Formula  Space group  Functional  Result
CaGe<sub>2</sub>O<sub>6</sub>Sr  C2/c, monoclinic  r2SCAN shifted to the HSE06 gap  long-wavelength refractive index 1.73; high-frequency dielectric constant ε<sub>∞</sub> 3.00; refractive index at 589 nm 1.75; Δn(λ → ∞) 0.039; Δn at 589 nm 0.039; Abbe number 48
ScSnF5  Immm  r2SCAN shifted to the HSE06 gap  long-wavelength refractive index 1.62; high-frequency dielectric constant ε<sub>∞</sub> 2.63; refractive index at 589 nm 1.65; Δn(λ → ∞) 0.014; Δn at 589 nm 0.013; Abbe number 30
Cr<sub>2</sub>Mn<sub>3</sub>O<sub>24</sub>P<sub>6</sub>Sb  P1, triclinic  r2SCAN+U shifted to the HSE06 gap  long-wavelength refractive index 2.16; high-frequency dielectric constant ε<sub>∞</sub> 4.67; refractive index at 589 nm 1.71; Δn(λ → ∞) 0.436; Δn at 589 nm 0.454; absorption threshold for vertical transitions at α = 1 μm⁻¹ 1.13 eV
AgCd<sub>2</sub>GaS<sub>4</sub>  I-42m, tetragonal  r2SCAN shifted to the HSE06 gap  long-wavelength refractive index 2.35; high-frequency dielectric constant ε<sub>∞</sub> 5.50; refractive index at 589 nm 2.56; Δn(λ → ∞) 0.030; Δn at 589 nm 0.056; absorption threshold for vertical transitions at α = 1 μm⁻¹ 2.22 eV
CuHfInSeTe<sub>2</sub>  Cmcm, orthorhombic  r2SCAN+rVV10 shifted to the HSE06 gap  long-wavelength refractive index 4.25; high-frequency dielectric constant ε<sub>∞</sub> 18.0; refractive index at 589 nm 4.83; Δn(λ → ∞) 0.462; Δn at 589 nm 0.230; absorption threshold for vertical transitions at α = 1 μm⁻¹ 0.73 eV
Bi<sub>2</sub>Gd<sub>3</sub>O<sub>8</sub>  Cm, monoclinic  r2SCAN shifted to the HSE06 gap  long-wavelength refractive index 3.06; high-frequency dielectric constant ε<sub>∞</sub> 9.37; refractive index at 589 nm 2.09; Δn(λ → ∞) 1.775; Δn at 589 nm 0.651; absorption threshold for vertical transitions at α = 1 μm⁻¹ 0.82 eV
Th<sub>4</sub>CmO<sub>10</sub>  I4/mmm, tetragonal  r2SCAN shifted to the HSE06 gap  long-wavelength refractive index 2.22; high-frequency dielectric constant ε<sub>∞</sub> 4.91; refractive index at 589 nm 2.20; Δn(λ → ∞) 0.005; Δn at 589 nm 0.069; absorption threshold for vertical transitions at α = 1 μm⁻¹ 1.70 eV
Tl3DySc2S6  C2/m  r2SCAN shifted to the HSE06 gap  long-wavelength refractive index 2.70; high-frequency dielectric constant ε<sub>∞</sub> 7.28; refractive index at 589 nm 2.94; Δn(λ → ∞) 0.111; Δn at 589 nm 0.154; absorption threshold for vertical transitions at α = 1 μm⁻¹ 2.78 eV